Simulation summary

formula & case & theory & remark & isotropic ⁸⁹Y hyperfine coupling a [MHz] & axial ⁸⁹Y hyperfine coupling b (A∥ = a + 2b) [MHz] \\
\hline
cubic Y$_{2}$O$_{3}$ & $\mathrm{Zn_{Y}}$ center, charge +2, spin 3/2, on the Y site with 6 O at a mean 2.28 Å, about C3 symmetry, nucleus: Y with 6 O at 2.20 to 2.39 Å, 2.39 Å from the atom with the most spin, mean of 3 alike & r2SCAN on HSE06 geometries & a lower, rearranged state exists; the ground state is unsure; the isotropic part lacks core polarization & 2.36 & -0.43 \\